Calculated properties

r2SCAN meta-GGA run on antiperovskite Ce3AlN [Pm-3m] finished: ⟨q_Bader⟩(Ce) = 1.15 e, ⟨q_Bader⟩(Al) = -1.65 e, ⟨q_Bader⟩(N) = -1.79 e
r2SCAN+rVV10 run on BiY3Se [Pnma, orthorhombic] finished: ⟨q_Bader⟩(Y) = 1.26 e, ⟨q_Bader⟩(Bi) = -2.01 e, ⟨q_Bader⟩(Se) = -1.76 e
r2SCAN meta-GGA run on Pd6AgAu [C2/m] finished: ⟨q_Bader⟩(Pd) = 0.00 e, ⟨q_Bader⟩(Ag) = 0.15 e, ⟨q_Bader⟩(Au) = -0.16 e
r2SCAN+rVV10 run on Mg3GeTe4 [I-42m, tetragonal] finished: ⟨q_Bader⟩(Mg) = 1.60 e, ⟨q_Bader⟩(Ge) = 0.51 e, ⟨q_Bader⟩(Te) = -1.33 e
r2SCAN meta-GGA run on AlGa4Au3Ba2 [P-4m2, tetragonal] finished: ⟨q_Bader⟩(Ba) = 1.28 e, ⟨q_Bader⟩(Au) = -1.10 e, ⟨q_Bader⟩(Ga) = -0.01 e, ⟨q_Bader⟩(Al) = 0.78 e
r2SCAN meta-GGA run on Pb2B5O9Br [Pnn2] finished: ⟨q_Bader⟩(Pb) = 1.46 e, ⟨q_Bader⟩(B) = 2.43 e, ⟨q_Bader⟩(O) = -1.61 e, ⟨q_Bader⟩(Br) = -0.61 e
r2SCAN meta-GGA run on CuRh3Y2Si4 [P-4m2, tetragonal] finished: ⟨q_Bader⟩(Y) = 1.78 e, ⟨q_Bader⟩(Rh) = -1.55 e, ⟨q_Bader⟩(Cu) = -0.23 e, ⟨q_Bader⟩(Si) = 0.33 e
r2SCAN meta-GGA run on Ag14AuAl [Amm2] finished: ⟨q_Bader⟩(Ag) = -0.03 e, ⟨q_Bader⟩(Au) = -0.62 e, ⟨q_Bader⟩(Al) = 1.07 e
r2SCAN meta-GGA run on Ni2MgGe2 [I4/mmm, tetragonal] finished: ⟨q_Bader⟩(Mg) = 1.65 e, ⟨q_Bader⟩(Ni) = -0.31 e, ⟨q_Bader⟩(Ge) = -0.52 e
r2SCAN meta-GGA run on Ga4V2Ca [I4/mmm, tetragonal] finished: ⟨q_Bader⟩(Ca) = 1.31 e, ⟨q_Bader⟩(V) = 0.66 e, ⟨q_Bader⟩(Ga) = -0.66 e
r2SCAN+rVV10 run on Cu2Bi5Cs3S10 [Pnnm, orthorhombic] finished: ⟨q_Bader⟩(Cs) = 0.81 e, ⟨q_Bader⟩(Bi) = 1.35 e, ⟨q_Bader⟩(Cu) = 0.46 e, ⟨q_Bader⟩(S) = -1.01 e
r2SCAN meta-GGA run on Pt6La2P3 [I41/amd, tetragonal] finished: ⟨q_Bader⟩(La) = 1.71 e, ⟨q_Bader⟩(Pt) = -0.50 e, ⟨q_Bader⟩(P) = -0.13 e
r2SCAN meta-GGA run on Zn4O9As2 [P21/c, monoclinic] finished: ⟨q_Bader⟩(Zn) = 1.39 e, ⟨q_Bader⟩(As) = 2.84 e, ⟨q_Bader⟩(O) = -1.25 e
r2SCAN meta-GGA run on GaCo3Mn2 [Cmmm, orthorhombic] finished: ⟨q_Bader⟩(Mn) = 0.49 e, ⟨q_Bader⟩(Co) = -0.38 e, ⟨q_Bader⟩(Ga) = 0.17 e
r2SCAN meta-GGA run on AlNb14Ta [P4/mmm, tetragonal] finished: ⟨q_Bader⟩(Ta) = -0.14 e, ⟨q_Bader⟩(Nb) = 0.03 e, ⟨q_Bader⟩(Al) = -0.34 e
r2SCAN meta-GGA run on RuCa2K3O6 [C2/m, monoclinic] finished: ⟨q_Bader⟩(K) = 0.81 e, ⟨q_Bader⟩(Ca) = 1.55 e, ⟨q_Bader⟩(Ru) = 2.05 e, ⟨q_Bader⟩(O) = -1.26 e
r2SCAN meta-GGA run on GaMg14Si [Amm2, orthorhombic] finished: ⟨q_Bader⟩(Ga) = -2.65 e, ⟨q_Bader⟩(Si) = -3.06 e
r2SCAN meta-GGA run on Li4PtTiO6 [C2] finished: ⟨q_Bader⟩(Li) = 0.90 e, ⟨q_Bader⟩(Pt) = 1.49 e, ⟨q_Bader⟩(Ti) = 2.32 e, ⟨q_Bader⟩(O) = -1.24 e
r2SCAN+rVV10 run on La12Co5S [C2/m] finished: ⟨q_Bader⟩(La) = 0.73 e, ⟨q_Bader⟩(Co) = -1.47 e, ⟨q_Bader⟩(S) = -1.44 e
r2SCAN+rVV10 run on BiNO6Se [C2/c, monoclinic] finished: ⟨q_Bader⟩(Bi) = 2.12 e, ⟨q_Bader⟩(N) = 0.89 e, ⟨q_Bader⟩(Se) = 2.13 e, ⟨q_Bader⟩(O) = -0.86 e
r2SCAN+rVV10 run on BaNa4Si2Se6 [C2, monoclinic] finished: ⟨q_Bader⟩(Na) = 0.86 e, ⟨q_Bader⟩(Ba) = 1.46 e, ⟨q_Bader⟩(Si) = 1.67 e, ⟨q_Bader⟩(Se) = -1.37 e
r2SCAN meta-GGA run on HfTaAl6 [P4/mmm] finished: ⟨q_Bader⟩(Hf) = 0.68 e, ⟨q_Bader⟩(Ta) = -1.01 e, ⟨q_Bader⟩(Al) = 0.05 e
r2SCAN+rVV10 run on C24H32N2NiO10 [P-1] finished: ⟨q_Bader⟩(N) = -1.29 e, ⟨q_Bader⟩(H) = 0.24 e, ⟨q_Bader⟩(Ni) = 1.33 e, ⟨q_Bader⟩(C) = 0.26 e, ⟨q_Bader⟩(O) = -1.25 e
r2SCAN+U run on CoMgP2O7 [P-1, triclinic] finished: ⟨q_Bader⟩(Mg) = 1.79 e, ⟨q_Bader⟩(Co) = 1.48 e, ⟨q_Bader⟩(P) = 3.90 e, ⟨q_Bader⟩(O) = -1.58 e
r2SCAN meta-GGA run on K2SO3 [P-3m1, trigonal] finished: ⟨q_Bader⟩(K) = 0.87 e, ⟨q_Bader⟩(S) = 2.57 e, ⟨q_Bader⟩(O) = -1.44 e
r2SCAN meta-GGA run on GaZnCu2 [Fm-3m, cubic] finished: ⟨q_Bader⟩(Cu) = -0.18 e, ⟨q_Bader⟩(Zn) = 0.24 e, ⟨q_Bader⟩(Ga) = 0.12 e
r2SCAN+rVV10 run on Sc2BaSe4 [Pnma, orthorhombic] finished: ⟨q_Bader⟩(Ba) = 1.43 e, ⟨q_Bader⟩(Sc) = 1.82 e, ⟨q_Bader⟩(Se) = -1.27 e
r2SCAN meta-GGA run on V8Tl2O21 [C2/m, monoclinic] finished: ⟨q_Bader⟩(Tl) = 0.89 e, ⟨q_Bader⟩(V) = 2.31 e, ⟨q_Bader⟩(O) = -0.97 e
r2SCAN meta-GGA run on Pt4LaCa [F-43m, cubic] finished: ⟨q_Bader⟩(Ca) = 1.40 e, ⟨q_Bader⟩(La) = 1.57 e, ⟨q_Bader⟩(Pt) = -0.74 e
r2SCAN meta-GGA run on NiVNb [Amm2, orthorhombic] finished: ⟨q_Bader⟩(Nb) = 0.66 e, ⟨q_Bader⟩(V) = 0.28 e, ⟨q_Bader⟩(Ni) = -0.95 e
r2SCAN meta-GGA run on Cu2CdSiSe2S2 [Fmm2] finished: ⟨q_Bader⟩(Cu) = 0.48 e, ⟨q_Bader⟩(Cd) = 0.89 e, ⟨q_Bader⟩(Si) = 2.38 e, ⟨q_Bader⟩(Se) = -0.96 e, ⟨q_Bader⟩(S) = -1.15 e
r2SCAN+rVV10 run on La3CBr5 [P-1, triclinic] finished: ⟨q_Bader⟩(La) = 1.70 e, ⟨q_Bader⟩(C) = -1.43 e, ⟨q_Bader⟩(Br) = -0.73 e